Calculated properties

[GGA-PBEsol] Cu2 V1 (space group P6/mmm, no. 191): density of states within about 0.2 eV of the Fermi level = 0.401 states/eV per atom, mean Fermi velocity = 3.720 10⁵ m/s
[HSE] Hf1 Mg1 Sc1(100) (space group P4/nmm, no. 129), 9.5 Å film: density of states within about 0.2 eV of the Fermi level = 0.763 states/eV per atom
[GGA-PBEsol] Cu2 La1 Sb2 Sr1 (space group P-3m1, no. 164): calculated band gap = 0.00 eV
[N12] Cd5 S1 Te4(010) (space group Cm, no. 8), 4.5 Å film: ionization energy = 5.28 eV
[HSE] LaScSe2 (space group R-3m): density of states within about 0.2 eV of the Fermi level = 0.447 states/eV per atom, mean Fermi velocity = 6.649 10⁵ m/s
[MACE-MPA-0 (machine-learned potential)] C4 Hf2 Si1 Ti1 (space group P3m1, no. 156) (remark: doubtful: it relaxed to a cell whose proportions differ from the given one's by over 8%; without LO-TO splitting): top optical phonon = 663 cm-1
[HSE] Co3 Cu2 (space group Cm, no. 8), neutral Co monovacancy (site 6 of 6), 30-atom cell, Cu-rich (remark: doubtful: it includes the strain energy of another functional's geometry): defect formation energy = 0.72 eV
[GGA-PBEsol] Ba2 Mg1 P2 (space group Ibam, no. 72), neutral Mg interstitial, 30-atom cell: calculated widest gap near the Fermi level = 0.804 eV, calculated gap between filled and empty levels = 0.000 eV
[r²SCAN] Gd1 In1 Mg1 (space group P-62m, no. 189), neutral Ar interstitial defect, 27-atom cell (remark: doubtful: the average over energy may be far from the value at the Fermi level itself, and can even change the other way): density of states within about 0.4 eV of the Fermi level = 0.404 states/eV per atom, spin polarisation near the Fermi level = 22.70 %
[HSE] KCrO2 (space group P63/mmc), (11-20) surface, 7.6 Å film (remark: not the ground state): electron affinity = 0.80 eV
[HSE] Pd12 Sr1 (space group Immm, no. 71), neutral N interstitial defect, 26-atom cell, Pd-rich (remark: doubtful: it includes the strain energy of another functional's geometry): defect formation energy = 1.34 eV
[r²SCAN] Pt1 S2 Te3 Y6 (space group C2/m, no. 12), Se on the Te site (site 1 of 2), 1 in 12: substitution energy = -0.82 eV
[DSH] Mg3 O6 W1 (space group P2₁/c, no. 14), vanadium on the W site, 1 in 4: calculated widest gap near the Fermi level = 2.597 eV, net spin moment of the cell = 1 μB, largest spin moment on one atom = 0.336 μB
[r²SCAN] C5 Hf1 Ti4 (space group I4/m, no. 87), neutral Hf monovacancy, 40-atom cell: mean outward shift of the defect site's first shell of neighbours = 0.038 Å, largest shift of a host atom = 0.059 Å
[mBEEF] Al4 Ga3 N7 (space group C2/m, no. 12), Hg on the Al site (site 2 of 2), 1 in 16 (remark: doubtful: it includes the strain energy of another functional's geometry): substitution energy = 9.00 eV
[HSE] Ga1 Hf3 Mn2 Sb2 Zr1 (space group Amm2, no. 38) (remark: not the ground state): density of states within about 0.4 eV of the Fermi level = 0.373 states/eV per atom, spin polarisation near the Fermi level = 2.09 %, largest spin moment on one atom = 4.410 μB